Computed values

Task: estimate the r2SCAN+rVV10 result for 2H-gadolinium(II) iodide (remark: the magnetic order is undecided).
Answer: net spin moment 0.0 μB per atom
In the lab, GdI2 (P63/mmc) shows a saturation moment per atom of 2.44 μB (bulk).

Q: What does DFT (PBEsol) give for Hf2Ti2N3 in C2/m?
A: The net spin moment is 0.0 μB per atom.

Task: estimate the r2SCANh result for CaTi4N6 in Cmcm, no. 63.
Answer: net spin moment 0.0 μB per atom

Task: estimate the r2SCAN+rVV10 result for Sc2AuZn in P4/mmm.
Answer: net spin moment 0.0 μB per atom

Task: estimate the r2SCAN+rVV10 result for InGa3Se4 in P63mc, no. 186.
Answer: net spin moment 0.0 μB per atom

Q: What does DFT (r2SCAN) give for Sc4NiCd in F-43m, no. 216 (remark: the magnetic order is undecided)?
A: The net spin moment is 0.2 μB per atom.

Task: estimate the vdW-DF-cx result for germanium disulphide (GeS2) in P63mc, no. 186.
Answer: net spin moment 0.0 μB per atom

Q: What does r2SCAN+rVV10 give for Zn3In2Se6 in Cm, no. 8?
A: The net spin moment is 0.0 μB per atom.

Q: What does r2SCANh give for NaLa20Ag3S32 in I-4, no. 82?
A: The net spin moment is 0.0 μB per atom.

Q: What does DFT (r2SCAN) give for RaSrTa4N8 in P-31m?
A: The net spin moment is 0.0 μB per atom.

Task: estimate the r2SCAN+rVV10 result for Ag7Ga5 in C2/m, no. 12.
Answer: net spin moment 0.0 μB per atom

Q: What does HSE06+D3 give for AgMgGaTe3 in P-4, no. 81?
A: The net spin moment is 0.0 μB per atom.